Simulation summary

tetragonal CuIrRhW in I-4m2 was studied in DFT-PBEsol, where its theoretical band gap equals 0.00 eV. Within SOGGA, hexagonal CsNdS2 in P63/mmc (at 1 GPa) is found to have a largest spin moment on one atom of 2.899 μB. Within PET-MAD-S 1.6 (machine-learned potential), Ag2CuIn in F-43m is found to have a volume of 16.9 Å³ per atom. Within PET-MAD-S 1.6 (machine-learned potential), tetragonal AuPd2Pt in P4/mmm is found to have an elastic constant C44 of 57.68 GPa, a Poisson's ratio (Hill average) of 0.389, a longitudinal speed of sound in a polycrystal of 3.867 km/s, a transverse speed of sound in a polycrystal of 1.650 km/s and an elastic Debye temperature of 221.7 K. Fr5CuO2Te in P4/mmm (-2% biaxial strain in the (110) plane) was studied in DFT-HSE06, where its lattice constant a equals 6.111 Å, its lattice constant c equals 9.525 Å, its density equals 6.252 g/cm³, its mean distance to the nearest neighbour equals 2.742 Å, its shortest distance from Cu to its first shell of neighbours equals 1.792 Å and its longest distance from Cu to its first shell of neighbours equals 1.792 Å. Within r2SCAN+rVV10, tetragonal MgNiO2 in P4/mmm is found to have a net moment of 0.50 μB per atom. Within DFT-r2SCAN, orthorhombic AlAsGaSb in Pmm2 is found to have a lowest optical phonon at the zone centre (negative if imaginary) of 72.83 cm⁻¹, a mean lattice thermal conductivity at 300 K of 37.52 W/(m K) and a mean lattice thermal conductivity at 300 K with a single isotope of each element of 38.22 W/(m K). Within DFT-PBEsol, hexagonal Ga2Ni4ScY in P-6m2 is found to have a lowest optical phonon at the zone centre (negative if imaginary) of 87.63 cm⁻¹, a resistivity from phonons at 300 K (in the basal plane) of 15.71 μΩ cm, a resistivity from phonons at 300 K (along c) of 36.97 μΩ cm, an electron-phonon coupling constant λ of 0.338 and an electrons' mean free path at 300 K of 6.138 nm.